Within MACE-MPA-0 (machine-learned potential), Ga6C3N2 [No. 166] is found to have a compression modulus of 139 GPa.
Au2SO3 [P21/c] was studied in DFT-LDA, where its calculated electronic band gap equals 1.46 eV.